Calculated properties

- BaCrO<sub>2</sub> (P4/mmm, #123), -3% isotropic strain within the (001) plane: DFT-PBEsol net magnetic moment 0.00 μB/atom